First-principles data

When Ge₂STe in Pm is calculated with LDA, the volume is 23.5 Å³/atom.
We ran LDA on Ge₂InScTe₅ in P-3m1 and found that its volume is 27.5 Å³/atom.